Calculated properties

According to CCSD(T)//ωB97X-D3(BJ), the gas-phase dissociation SiH3(OEt) → SiH3 + OEt (remark: not checked against measurements; a structure keeps a stray imaginary mode) has a ΔE_diss(0 K) of 4.74 eV.
At the LAK + Landauer transport level, S segregated to the Σ3 (111)[11̄0] symmetric tilt GB in body-centred cubic Mo (interstitial, 1.45 solute atoms per nm²) (remark: the same calculation in r2SCAN missed its lab check on pure metals' clean boundaries; may not be converged) shows an added area-specific resistance vs. the undoped boundary of 0.075 fΩ m², a resistance–area product (RA) of 0.883 fΩ m², a 1 − T̄ (T̄ = mean electron transmission probability) of 50.6 % and an area-normalised Landauer conductance, G/A of 0.5736 ×10¹⁵ S/m².